DFT results

With r2SCAN+rVV10, we obtain for the band of the torsion of OH bonded to Si (one mode per cell) at the reacting site after the step O-H* + SiH3(NiPr2) → O-SiH3* + HNiPr2 on amorphous SiO2 slab bearing 4.1 OH per square nanometer of surface (computational cell 1.5 nm² in area) (remark: such values missed their lab check in r2SCAN+rVV10; one small patch, and a learned potential made the glass; the product may have lower forms; less sure, as it couples to atoms that were held) a ν̃_harm of 496 1/cm and a harmonic band position after H → D exchange of 363 1/cm.
Calculations on the band of the Ga-O stretch of OH bonded to Ga (one mode per cell) at the reacting site after the step H2O(g) → OH* + H* (at two bonded surface atoms (bare Ga and bare N)) on clean GaN(10-10) (computational cell 1.3 nm² in area) with rev-vdW-DF2 (remark: the product may have lower forms) yield a ν̃_harm of 634 1/cm.
Calculations on the band of the O-C stretch of CH3 bonded to O (the lower in wavenumber of 2 such; 2 modes per cell) at the reacting site after the step O-H* + Hf(OMe)4 → O-Hf(OMe)3* + MeOH on hydroxyl-covered (0001) face of alpha-Al2O3 with 15.3 bridged OH groups/nm² (computational cell 1.4 nm² in area) with r2SCAN+rVV10 (remark: such values missed their lab check in r2SCAN+rVV10; the product may have lower forms) yield an intensity-weighted band centre (harmonic) of 1109 1/cm.
Calculations on the band of the scissor of SiH2 bonded to Si (mixed with the scissor of SiH2 bonded to Ge and Si; one mode per cell) at the reacting site after the step Si2H6(g) → Si2H5* + H* (at the two atoms of one dimer (bare Si and bare Ge)) on bare Si(001)-2×1 (computational cell 2.4 nm² in area) with r2SCAN+rVV10 (remark: the product may have lower forms) yield a ν̃_harm of 896 1/cm and a harmonic band position after H → D exchange of 646 1/cm.
Calculations on a H–Nb defect pair (H(i)–Nb(Hf)) in monoclinic hafnium(IV) oxide (charge +1, C1 symmetry, local vibrational mode: the highest of 2, mainly a stretch of O-H) with PBEsol at r2SCAN's lattice yield a ν_harm of 3202 1/cm.
Calculations on the band of the umbrella of CH3 bonded to N (mixed with the antisymmetric deformation of CH3 bonded to Si; 2 modes per cell) at the reacting site after the step N-H* + SiMe2(NMe2)2 → N-SiMe2(NMe2)* + HNMe2 on β-Si3N4(0001) covered with NH2 (6.0 nm⁻²) and NH (6.0 nm⁻²) (computational cell 1.5 nm² in area) with r2SCAN+rVV10 (remark: such values missed their lab check in r2SCAN+rVV10; the product may have lower forms) yield an intensity-weighted band centre (harmonic) of 1448 1/cm and a harmonic band position after H → D exchange of 1101 1/cm.
With r²SCAN, we obtain for an interstitial F atom (F(i)) in diamond-cubic germanium (at the measured lattice, charge +1, C2 symmetry, local vibrational mode: the only one, an asymmetric Ge-F-Ge stretch) a ν_harm of 512 1/cm and an ω_harm (64-site cell, 1 k-point) of 507 1/cm.
Calculations on a H–Si defect pair (H(i)–Si(In)) in bixbyite diindium trioxide in Ia-3, #206 (charge +2, C1 symmetry, local vibrational mode: the 4th highest of 7, mainly a stretch of O-Si) with r²SCAN (remark: its lab check passed, but had no case like this) yield a ν_harm of 811 1/cm, an ω_harm (defect ²⁸Si → ³⁰Si) of 802 1/cm and a harmonic vibrational frequency with ¹⁸O substituted for ¹⁶O at an O site 1.67 Å from the defect Si atom of 786 1/cm.
Calculations on gaseous RuCl3⁺ (triplet, cation of: ruthenium trichloride) with ωB97X-D3(BJ) yield a harmonic vibrational wavenumber (mode 1 of 6, in increasing order) of 43 1/cm, a harmonic vibrational wavenumber (mode 2 of 6, in increasing order) of 118 1/cm, a harmonic vibrational wavenumber (mode 3 of 6, in increasing order) of 118 1/cm, a harmonic vibrational wavenumber (mode 4 of 6, in increasing order) of 461 1/cm, a harmonic vibrational wavenumber (mode 5 of 6, in increasing order) of 530 1/cm and a harmonic vibrational wavenumber (mode 6 of 6, in increasing order) of 530 1/cm.
Calculations on C on Si's site next to Sc on Si's site in 4H-SiC in P63mc (4H polytype, charge 0, Cs symmetry, local vibrational mode: the highest of 4, mainly a stretch of C-C) with r²SCAN yield a ν_harm of 1254 1/cm, an ω_harm (¹²C → ¹³C at the defect's C) of 1228 1/cm and a harmonic frequency with one ¹²C atom 1.42 Å from the defect's C replaced by ¹³C of 1233 1/cm.
With ωB97X-D3(BJ), we obtain for gaseous SbF3 (name: antimony trifluoride) a harmonic vibrational wavenumber (mode 1 of 6, in increasing order) of 200 1/cm, a harmonic vibrational wavenumber (mode 2 of 6, in increasing order) of 204 1/cm, a harmonic vibrational wavenumber (mode 3 of 6, in increasing order) of 249 1/cm, a harmonic vibrational wavenumber (mode 4 of 6, in increasing order) of 646 1/cm, a harmonic vibrational wavenumber (mode 5 of 6, in increasing order) of 647 1/cm and a harmonic vibrational wavenumber (mode 6 of 6, in increasing order) of 676 1/cm.